Computed values

* reaction Rh(EtCp)(chd)(g) + 69/2 H2O2(g) → Rh(s) + 13 CO2(g) + 43 H2O(g), chd: 1,3-cyclohexadiene: ωB97M-V with measured sublimation enthalpies (remark: this method missed its lab check) enthalpy of reaction at 298 K -112.93 eV
* reaction Ru(MeCp)2(g) + 24 O3(g) → Ru(s) + 12 CO2(g) + 7 H2(g) + 24 O2(g): ωB97M-V with measured sublimation enthalpies (remark: this method missed its lab check) enthalpy of reaction at 298 K -94.91 eV
* reaction Ru(acac)3(g) + 15 SiHCl3(g) → RuSi(s) + 15/2 SiCl4(g) + 13/2 SiCl2(g) + 15/2 C2H2(g) + 7/2 H2(g) + 2 HCl(g) + 6 H2O(g), acac: acetylacetonate: ωB97M(2) with measured sublimation enthalpies and rev-vdW-DF2's formation energy of the solid (remark: the same calculation in ωB97M-V missed its lab check) enthalpy of reaction at 298 K 25.24 eV
* the reaction Mo(acac)3(g) + 3/4 NH3(g) → Mo(s) + 3 CH3CHO(g) + 21/8 C2H4(g) + 3/4 HCN(g) + 3 CO(g), acac: acetylacetonate: ωB97M(2) with measured sublimation enthalpies (remark: the same calculation in ωB97M-V missed its lab check) enthalpy of reaction at 298 K 6.73 eV
* reaction Ir(EtCp)(cod)(g) + 15 HCOOH(g) → Ir(s) + 30 CO(g) + 51/2 H2(g), cod: 1,5-cyclooctadiene: ωB97M-V with measured sublimation enthalpies (remark: this method missed its lab check) enthalpy of reaction at 298 K 24.47 eV
* reaction NbF5(gas) + 13/4 SiH2Cl2(gas) ⟶ NbSi2(solid) + 5/4 SiF4(gas) + 13/2 HCl(gas): ωB97M(2) with measured sublimation enthalpies and rev-vdW-DF2's formation energy of the solid (remark: the same calculation in ωB97M-V missed its lab check) enthalpy of reaction at 298 K 0.40 eV
* reaction 2 Ru(acac)2(CO)2(g) + 8 H2(g) + 3 SiH4(g) → Ru2Si3(s) + 10 C2H4(g) + 4 CO(g) + 8 H2O(g), acac: acetylacetonate: ωB97M(2) with measured sublimation enthalpies and rev-vdW-DF2's formation energy of the solid (remark: the same calculation in ωB97M-V missed its lab check) enthalpy of reaction at 298 K 0.89 eV
* reaction Mo(CO)6(g) + 4 SiH3Cl(g) → MoSi2(s) + 2 SiCl2(g) + 6 CO(g) + 6 H2(g), per Mo(CO)6 consumed: CCSD(T) with measured sublimation enthalpies and rev-vdW-DF2's formation energy of the solid enthalpy of reaction at 298 K 3.52 eV